As2O3 (Fdd2, #43) by DD-r²SCANH with spin-orbit coupling → calculated band gap 5.69 eV; vs expt.: As2O3 (phase not stated): band gap 4.0 eV
NdTi3Sb4 (Fmmm) by DFT-PBE (remark: 4f levels left out) → calculated band gap 0.00 eV
WHfIn2O8 (P2, #3) by r²SCANh → calculated band gap 4.11 eV
ReBa3O2N3 (C2/m, #12) by DFT-HSE06 → calculated band gap 3.12 eV